Boltzmann equation in r2SCAN+U predicts that F7Fe2 (Imma, no. 74) (temperature: 300) has a r2SCAN+U BTE mode-averaged phonon linewidth normalized by frequency at 300 K of 3.98 % and a proportion of κ_lat due to intermode phonon tunnelling at 300 K (Boltzmann transport, r²SCAN+U) of 25.99 %.

Boltzmann equation in r2SCAN+U gives Mg4O5V (P-3m1, no. 164) (temperature: 300) a r2SCAN+U BTE mode-averaged phonon linewidth normalized by frequency at 300 K of 0.70 %.

Boltzmann equation in r2SCAN+U gives CoCr(BO3)2 (R-3) (temperature: 300) a r2SCAN+U BTE mode-averaged phonon linewidth normalized by frequency at 300 K of 0.61 % and a proportion of κ_lat due to intermode phonon tunnelling at 300 K (Boltzmann transport, r²SCAN+U) of 0.60 %.

Boltzmann equation in r2SCAN+U predicts that Cr2Ge2Ni2O9 (P-3c1, no. 165) (temperature: 300) has a r2SCAN+U BTE mode-averaged phonon linewidth normalized by frequency at 300 K of 0.99 % and a proportion of κ_lat due to intermode phonon tunnelling at 300 K (Boltzmann transport, r²SCAN+U) of 3.62 %.

Boltzmann equation in r2SCAN+U gives Ag4MoO5 (I-4) (temperature: 300) a r2SCAN+U BTE mode-averaged phonon linewidth normalized by frequency at 300 K of 12.13 %.

Boltzmann equation in r2SCAN+U gives CsNiO2 (P-1) (temperature: 300) a r2SCAN+U BTE mode-averaged phonon linewidth normalized by frequency at 300 K of 2.30 % and a proportion of κ_lat due to intermode phonon tunnelling at 300 K (Boltzmann transport, r²SCAN+U) of 22.17 %.

Boltzmann equation in r2SCAN+U predicts that CuHg3O4 (P-4) (temperature: 300) has a r2SCAN+U BTE mode-averaged phonon linewidth normalized by frequency at 300 K of 2.80 % and a proportion of κ_lat due to intermode phonon tunnelling at 300 K (Boltzmann transport, r²SCAN+U) of 21.00 %.

Boltzmann equation in r2SCAN+U predicts that β-chromium phosphate (Cmcm, no. 63) (temperature: 300, grain: 20) has a r2SCAN+U BTE mode-averaged phonon linewidth normalized by frequency at 300 K of 0.66 % and a proportion of κ_lat due to intermode phonon tunnelling at 300 K (Boltzmann transport, r²SCAN+U) of 0.70 %.

Boltzmann equation in r2SCAN+U gives Mn2O6Ti (P4_2/mnm, no. 136) (temperature: 300) a r2SCAN+U BTE mode-averaged phonon linewidth normalized by frequency at 300 K of 1.16 % and a proportion of κ_lat due to intermode phonon tunnelling at 300 K (Boltzmann transport, r²SCAN+U) of 2.64 %.

Boltzmann equation in r2SCAN+U gives MnNi3O4 (Cmmm, no. 65) (temperature: 300) a r2SCAN+U BTE mode-averaged phonon linewidth normalized by frequency at 300 K of 1.90 % and a proportion of κ_lat due to intermode phonon tunnelling at 300 K (Boltzmann transport, r²SCAN+U) of 2.00 %.

Boltzmann equation in r2SCAN+U predicts that O6TaV3 (R3, no. 146) (temperature: 300) has a r2SCAN+U BTE mode-averaged phonon linewidth normalized by frequency at 300 K of 1.13 % and a proportion of κ_lat due to intermode phonon tunnelling at 300 K (Boltzmann transport, r²SCAN+U) of 1.46 %.

Boltzmann equation in r2SCAN+U gives Al8Mn3O16Zn (P-4m2, no. 115) (temperature: 300) a r2SCAN+U BTE mode-averaged phonon linewidth normalized by frequency at 300 K of 1.04 % and a proportion of κ_lat due to intermode phonon tunnelling at 300 K (Boltzmann transport, r²SCAN+U) of 4.02 %.

Boltzmann equation in r2SCAN+U gives Mg11NiO12 (P4/mmm) a r2SCAN+U BTE mode-averaged phonon linewidth normalized by frequency at 300 K of 0.77 %.

Boltzmann equation in r2SCAN+U predicts that MnO4Ti (Cmmm, no. 65) (temperature: 300) has a r2SCAN+U BTE mode-averaged phonon linewidth normalized by frequency at 300 K of 1.74 % and a proportion of κ_lat due to intermode phonon tunnelling at 300 K (Boltzmann transport, r²SCAN+U) of 1.55 %.

Boltzmann equation in r2SCAN+U+rVV10 gives MgNiO2 (R-3m, no. 166) (temperature: 300) a r2SCAN+U BTE mode-averaged phonon linewidth normalized by frequency at 300 K of 0.98 % and a proportion of κ_lat due to intermode phonon tunnelling at 300 K (Boltzmann transport, r²SCAN+U) of 0.88 %.

Boltzmann equation in r2SCAN+U predicts that B2MnNiO6 (R-3, no. 148) (temperature: 300) has a r2SCAN+U BTE mode-averaged phonon linewidth normalized by frequency at 300 K of 0.78 % and a proportion of κ_lat due to intermode phonon tunnelling at 300 K (Boltzmann transport, r²SCAN+U) of 1.24 %.